Calculations on a surface O atom (bonded to 3 Zr, and to Si of the adsorbate; 1.1 Å below the adsorbate-free surface's top heavy atom) beside intact adsorbed SiH4 on hydroxylated monoclinic ZrO2(-111), with 4.5 bridging OH per nm² (coverage 0.75 per nm²) with r²SCAN ΔSCF on r²SCAN+rVV10 geometries (remark: its lab check passed, but had no case like this; a bond of the surface opens) yield an O 1s core-level binding energy (CLBE, from the surface's pre-adsorption vacuum level, aligned to one measured peak) of 534.94 eV, an O 1s chemical shift referenced to the substrate's own O 1s line of 0.28 eV, an O 1s BE shift from the substrate line (initial-state part only) of 0.01 eV and a ΔBE_final(O 1s) vs. substrate peak of 0.27 eV.

With HSE06 ΔSCF on r²SCAN+rVV10 geometries, we obtain for a surface O atom (bonded to H and Si, and to Al of the adsorbate; donating an H bond to O; level with the adsorbate-free surface's top heavy atom) beside intact adsorbed Al(iPr)3 on hydroxylated α-cristobalite SiO2(101) (single silanols, 4.9 OH/nm²) (0.61 nm⁻² coverage) (remark: its lab check passed, but had no case like this) an O 1s core-level binding energy (CLBE, from the surface's pre-adsorption vacuum level, aligned to one measured peak) of 539.26 eV and an O 1s chemical shift referenced to the substrate's own O 1s line of 1.31 eV.

With PBEsol ΔSCF on r²SCAN+rVV10 geometries, we obtain for an O atom (bonded to 2 Si of the surface) of adsorbed atomic O on clean Si0.5Ge0.5(100)-p(2×2) with buckled dimers (0.82 nm⁻² coverage) (remark: one random arrangement of the alloy; a bond of the surface opens) an O 1s core-level binding energy (CLBE, from the surface's pre-adsorption vacuum level, aligned to one measured peak) of 536.09 eV.

Calculations on a surface O atom (bonded to 2 Hf, and to B of the adsorbate; accepting an H bond from O; 0.1 Å below the adsorbate-free surface's top heavy atom) beside intact adsorbed BF3 on monoclinic HfO2(001) hydroxylated to 7.6 bridged OH groups/nm² (0.95 nm⁻² coverage) with r²SCAN ΔSCF on r²SCAN+rVV10 geometries (remark: its lab check passed, but had no case like this) yield an O 1s core-level binding energy (CLBE, from the surface's pre-adsorption vacuum level, aligned to one measured peak) of 536.38 eV, an O 1s chemical shift referenced to the substrate's own O 1s line of 1.08 eV, an O 1s BE shift from the substrate line (initial-state part only) of 0.27 eV and a ΔBE_final(O 1s) vs. substrate peak of 0.81 eV.

With r²SCAN ΔSCF on r²SCAN+rVV10 geometries, we obtain for an O atom (in CHO2; bonded to C, and to In of the surface; one of 2 alike) of reacted HCOOH (split into CHO2 (on In) and H (on O)) on fluorinated bixbyite In2O3(111), with 3.4 bridging F per nm² (coverage 0.56 per nm²) (remark: its lab check passed, but had no case like this; other products may be lower) an O 1s core-level binding energy (CLBE, from the surface's pre-adsorption vacuum level, aligned to one measured peak) of 537.64 eV, an O 1s chemical shift referenced to the substrate's own O 1s line of 2.25 eV, an O 1s BE shift from the substrate line (initial-state part only) of 0.77 eV and a ΔBE_final(O 1s) vs. substrate peak of 1.48 eV.

Calculations on an O atom (bonded to C; one of 5 alike) of intact adsorbed W(CO)6 on amorphous Al2O3 with a surface fluorine density of 7.2 nm⁻² (0.90 nm⁻² coverage) with HSE06 ΔSCF on r²SCAN+rVV10 geometries (remark: its lab check passed, but had no case like this; one small patch, and a learned potential made the glass; the surface is metastable, as it has a lower form) yield an O 1s core-level binding energy (CLBE, from the surface's pre-adsorption vacuum level, aligned to one measured peak) of 540.10 eV and an O 1s chemical shift referenced to the substrate's own O 1s line of 2.38 eV.